DFT results

crystal, symmetry, theory, calculated electronic band gap [eV]
LaSc2F3At6, "Cm, no. 8", HSE06+D3(BJ), 2.15